r²SCAN linear response run on triclinic Cs4FeS5 (P-1, triclinic), transition: Néel finished: Weiss temperature from linear-response exchange parameters = -2317 K, magnon bandwidth from linear-response theory = 231 meV, linear-response magnon speed = 95.4 km s⁻¹
r²SCAN linear response run on ZnIrF7 (Imma), transition: Néel finished: Weiss temperature from linear-response exchange parameters = -7 K
r²SCAN linear response run on rhombohedral Mn3Fe3O8 (R-3m, rhombohedral), transition: Curie finished: Weiss temperature from linear-response exchange parameters = -1280 K, magnon bandwidth from linear-response theory = 202 meV, D_sw (linear response) = 763 meV Å²
r²SCAN linear response run on rhombohedral LiFeCrOsO6 (R3, rhombohedral), transition: Curie finished: Weiss temperature from linear-response exchange parameters = -526 K
PBE linear response run on hcp cobalt, transition: Curie finished: Weiss temperature from linear-response exchange parameters = 1899 K, magnon bandwidth from linear-response theory = 809 meV [experiment: Curie-Weiss temperature 1408 K]
r²SCAN linear response run on rhombohedral Mn2CrHf2N5 (R3m, rhombohedral), transition: Néel finished: Weiss temperature from linear-response exchange parameters = -1663 K
r²SCAN linear response run on orthorhombic CoMnS2 (Pmc2_1, orthorhombic), transition: Curie finished: Weiss temperature from linear-response exchange parameters = -1065 K
PBE+U linear response run on RbCoF3 (Pm-3m), transition: Néel finished: Weiss temperature from linear-response exchange parameters = -162 K, magnon bandwidth from linear-response theory = 28 meV, linear-response magnon speed = 10.0 km s⁻¹ [experiment: Curie-Weiss temperature -180 K]